Computed values

1. the transition state for diffusion of P into the Si-terminated CoSi2(111) surface, 2.0 P atoms/nm², between its most stable site on the surface and that up to 2.58 Å deep: rev-vdW-DF2 (remark: the saddle leads to a state with a displaced host atom) h_P above the clean-surface top atomic plane -1.96 Å, shortest P–Si distance 2.17 Å, shortest P–Co distance 2.20 Å, P Bader charge -0.95 e